NbC [Fm-3m, #225], H bound to the Nb vacancy
functional: PBEsol on rescaled r2SCAN geometries
remark: not checked against measurements
log10 of the vacancy concentration per host atom required to trap 50% of the H at 100 °C: -27.6
log10 of the vacancy concentration per host atom required to trap 50% of the H at 400 °C: -15.6
log10 of the vacancy concentration per host atom required to trap 50% of the H at 800 °C: -10.0